First-principles data

Ca1 Ga3 Ni1 (Pm-3m) / DFT (r2SCAN) / bulk modulus: 74 GPa
NiGeO3 (Pnma) / r2SCAN+U / bulk modulus: 153 GPa
Hf1 N4 Sc3 (Cmmm) / r2SCAN+rVV10 / bulk modulus: 234 GPa
Hg2 Ni3 O8 Te1 (P2/c) / r2SCAN+U / bulk modulus: 82 GPa
In4AsP3 (Pmn21) / r2SCAN+rVV10 / bulk modulus: 68 GPa
Cu1 Fe1 Sc2 (Fm-3m) / DFT (r2SCAN) / bulk modulus: 88 GPa
RbLaIn4I8 (I-4) / r2SCAN+rVV10 / bulk modulus: 17 GPa
Al2 Cu1 Na1 Te4 (C2/m) / DFT (r2SCAN) / bulk modulus: 23 GPa
ordered Sr0.5Ca0.5In2As2 (P-3m1) / DFT (r2SCAN) / bulk modulus: 52 GPa
Al1 N8 Na1 Zr6 (P3m1) / DFT-PBEsol / bulk modulus: 185 GPa
O12 V1 W6 (R-3) / DFT (r2SCAN) / bulk modulus: 127 GPa
Cu1 Ni2 Y1 Zn2 (Cmmm) / DFT-PBEsol / bulk modulus: 130 GPa